DFT results

DFT-PBE gives TaSbO5 in Amm2 (remark: doubtful: it includes the strain energy of another functional's geometry) a formation energy of -1.94 eV per atom.
SCAN predicts that SrAl₂SnO₆ in R32 has a mean electron effective mass of 0.31 electron masses.
DFT-PBE gives bcc Fe in Im-3m an elastic constant C11 of 262.1 GPa, an elastic constant C12 of 143.3 GPa and an elastic constant C44 of 93.30 GPa. Experimentally, Fe (Im-3m) has a C11 of 226 GPa (α, 298 K), a C12 of 141 GPa (α, bcc, single crystal, 298 K) and a C44 of 116 GPa (α, 298 K).
optB88-vdW gives WSn₃Te₈ in P6̄m2 a volume of 32.0 Å³ per atom.
MACE-MPA-0 (machine-learned potential) gives HfW₂NbC₄ in Pmm2 a volume of 11.2 Å³ per atom.
PBE0@PBE gives Ge4S2SeTe in Pm a calculated band gap of 1.52 eV.
WC predicts that HoB2 in P6/mmm (-2% biaxial strain in the (0001) plane) has a mean Fermi velocity of 0.545 10⁵ m/s and a largest spin moment on one atom of 3.780 μB.
DFT (LDA) gives a 2D sheet of MgGeBr₅Cl an electron affinity of 5.83 eV.
DFT-PBEsol predicts that a sheet of TiBr3 has a work function of 4.87 eV.
MACE-MPA-0 (machine-learned potential) gives TlGaOSe in Pmm2 a formation energy of -0.92 eV per atom.
DFT (r2SCAN) predicts that Heusler Co₂FeGe has a mean Fermi velocity of 9.795 10⁵ m/s and a largest spin moment on one atom of 3.106 μB.
DFT-PBE predicts that V2NbMoO8 in Cmmm (-1% biaxial strain in the (100) plane) has a density of states within about 0.4 eV of the Fermi level of 0.490 states/eV per atom, a spin polarisation near the Fermi level of 52.43 %, a largest spin moment on one atom of 1.359 μB, an energy relative to the unstrained cell of 3.699 meV/atom and a mean in-plane stress, positive in tension of -5.344 GPa.
GFN1-xTB (tight binding) gives TaSi₄C₃Ge₂ in R3m a volume of 14.5 Å³ per atom.
PBE+D3(BJ) predicts that alpha-plumbous oxide in P4/nmm has a density of 9.163 g/cm³, a mean distance to the nearest neighbour of 2.342 Å, a lattice constant a of 4.037 Å, a lattice constant c of 4.965 Å and a mean distance from the Pb site to its 4 nearest neighbours of 2.342 Å. As measured, it has a density of 9.14 g/cm³ (litharge) and a = 3.97 Å (tP4).
DFT-PBEsol gives Cd₃ZnS₃Se in R3m (remark: doubtful) a mean electronic relative permittivity of 6.955 and a long-wavelength refractive index (mean over directions) of 2.637.
PBE0@PBE predicts that 14H-carborundum in P3m1 (under biaxial strain of +1.5% in the (101̄0) plane, other dimensions fixed) has a calculated smallest direct gap of 4.589 eV. Measurements on unstrained SiC (cubic, F-43m) find a smallest direct gap of 6.0 eV (300 K).
DFT-PBEsol predicts that cubic perovskite YAlO3 in Pm-3m has a calculated smallest direct gap of 3.418 eV.
DFT-PBEsol predicts that HgSnNAs in R3m has a density of 7.957 g/cm³, a mean distance to the nearest neighbour of 2.342 Å, a lattice constant a of 3.753 Å, a lattice constant c of 20.96 Å and a mean distance from the Hg site to its first shell of neighbours of 2.268 Å.
WC predicts that HfZr₂NbO₈ in Pmm2 (+3% uniaxial deformation along [100]) (remark: doubtful) has a density of states within about 0.4 eV of the Fermi level of 0.257 states/eV per atom.
DFT-PBEsol gives MgZnO₂ in R3m (-0.8% equibiaxial strain in (0001)) an energy relative to the unstrained cell of 1.335 meV/atom and a mean in-plane stress, positive in tension of -2.077 GPa.
DFT-PBEsol predicts that Cu3Au-type TiPt₃ (+1% equibiaxial strain in (110)) has a density of 17.52 g/cm³, a mean distance to the nearest neighbour of 2.737 Å, a shortest distance from Ti to its first shell of neighbours of 2.737 Å, a longest distance from Ti to its first shell of neighbours of 2.784 Å and a strain normal to the (110) plane of -0.713 %.
PET-MAD-S 1.6+D3(BJ) (machine-learned potential) gives MgZnPF in P6̄m2 (remark: without LO-TO splitting) a highest zone-center phonon frequency of 404 cm⁻¹.
HSE06@PBE gives ZrPtS₄ in P2/m a calculated smallest direct gap of 1.761 eV.
DFT-PBE predicts that baddeleyite-type TaNO (-1.2% uniaxial deformation along [001]) has a longest distance from N to its first shell of neighbours of 2.168 Å and a mean transverse strain of 0.282 %.